HSE06 hybrid DFT gives a substitutional C impurity at the O site neighboring the Li interstitial in α-quartz SiO2 [P3221, no. 154] (net spin 1 μB at charge 0 and 0 μB at charge -1) (remark: such energies were too low in their lab check) a vertical emission energy for radiative capture of an electron by the defect in charge state 0 of 2.26 eV, a vertical optical ionization energy, electron to the conduction band, initial charge state -1 of 4.69 eV, a vertical emission energy for radiative hole capture at charge state -1 of 3.13 eV and an E_abs for hole photoemission to the valence band from q = 0 (vertical) of 5.56 eV.
HISS predicts that a substitutional Ga atom neighboring a substitutional Se atom in Si (net spin 0 μB at charge +1 and 1 μB at charge 0) (remark: such values missed their lab check) has a vertical emission energy for radiative capture of an electron by the defect in charge state +1 of 0.14 eV, a vertical optical ionization energy, electron to the conduction band, initial charge state 0 of 0.22 eV, a vertical emission energy for radiative hole capture at charge state 0 of 1.20 eV and an E_abs for hole photoemission to the valence band from q = +1 (vertical) of 1.28 eV.
r2SCAN meta-GGA predicts that a substitutional Nb impurity at the Hf site neighboring a substitutional Si impurity at the Hf site in m-HfO2 (net spin 2 μB at charge -1 and 1 μB at charge -2, in a metastable form at charge -2) (remark: the host also self-traps holes; such energies were too low in their lab check) has a vertical emission energy for radiative hole capture at charge state -2 of 3.82 eV.
HSE06 hybrid DFT predicts that a substitutional Ca impurity at the Al site neighboring a vacancy on the Al sublattice in AlN (net spin 1 μB at charge +1 and 0 μB at charge 0) (remark: the same atoms are lower as another defect; such energies were too low in their lab check) has a vertical emission energy for radiative capture of an electron by the defect in charge state +1 of 3.40 eV, a vertical optical ionization energy, electron to the conduction band, initial charge state 0 of 4.87 eV, a vertical emission energy for radiative hole capture at charge state 0 of 0.73 eV and an E_abs for hole photoemission to the valence band from q = +1 (vertical) of 2.20 eV.
r2SCAN meta-GGA gives a substitutional Ni impurity at the Zr site in monoclinic ZrO2 [P21/c, no. 14] (net spin 1 μB at charge -1 and 2 μB at charge -2) (remark: such energies were too low in their lab check) a vertical emission energy for radiative capture of an electron by the defect in charge state -1 of 1.90 eV and a vertical optical ionization energy, electron to the conduction band, initial charge state -2 of 3.89 eV.
HSE06 hybrid DFT gives a substitutional Co impurity at the Ge site in rutile GeO2 (net spin 1 μB at charge 0 and 0 μB at charge -1) (remark: such energies were too low in their lab check) a vertical emission energy for radiative capture of an electron by the defect in charge state 0 of 1.89 eV, a vertical optical ionization energy, electron to the conduction band, initial charge state -1 of 3.32 eV, a vertical emission energy for radiative hole capture at charge state -1 of 0.45 eV and an E_abs for hole photoemission to the valence band from q = 0 (vertical) of 1.88 eV.
HISS gives a substitutional Cr impurity at the Hf site in ordered Hf0.5Zr0.5O2 [Pc, no. 7] (net spin 1 μB at charge +1 and 2 μB at charge 0) (remark: such values missed their lab check) a vertical emission energy for radiative capture of an electron by the defect in charge state +1 of 3.87 eV and a vertical optical ionization energy, electron to the conduction band, initial charge state 0 of 6.49 eV.
HISS predicts that a Mg-vacancy complex in cubic diamond (C) (net spin 1 μB at charge +1 and 0 μB at charge 0) (remark: the spin is unsure; may be a broken-symmetry spin state; such values missed their lab check) has a vertical emission energy for radiative capture of an electron by the defect in charge state +1 of 5.30 eV, a vertical optical ionization energy, electron to the conduction band, initial charge state 0 of 5.60 eV, a vertical emission energy for radiative hole capture at charge state 0 of 0.42 eV and an E_abs for hole photoemission to the valence band from q = +1 (vertical) of 0.72 eV.
HISS predicts that a substitutional C impurity at the O site neighboring a vacancy on the O sublattice in β-Ga2O3 (on the O site with 4 Ga neighbours at a mean 2.01 Å and the O site with 3 Ga neighbours at a mean 1.87 Å, net spin 1 μB at charge -1 and 0 μB at charge -2, in a metastable form at charge -1) (remark: one charge is never the lowest (negative U); such values missed their lab check) has a vertical emission energy for radiative capture of an electron by the defect in charge state -1 of 0.18 eV and a vertical optical ionization energy, electron to the conduction band, initial charge state -2 of 2.83 eV.
HISS predicts that a substitutional Mo impurity at the Si site in 3C-SiC (net spin 0 μB at charge +2 and 1 μB at charge +1) (remark: such values missed their lab check) has a vertical emission energy for radiative capture of an electron by the defect in charge state +2 of 1.70 eV, a vertical optical ionization energy, electron to the conduction band, initial charge state +1 of 2.45 eV, a vertical emission energy for radiative hole capture at charge state +1 of 0.30 eV and an E_abs for hole photoemission to the valence band from q = +2 (vertical) of 1.05 eV.
DD-r²SCAN gives a substitutional Cu impurity at the Al site in rhombohedral perovskite LaAlO3 (net spin 0 μB at charge +2 and 1 μB at charge +1) (remark: the spin is unsure; a lower electronic state was found; such values missed their lab check) a vertical emission energy for radiative capture of an electron by the defect in charge state +2 of 4.93 eV and an E_abs for hole photoemission to the valence band from q = +2 (vertical) of 1.32 eV.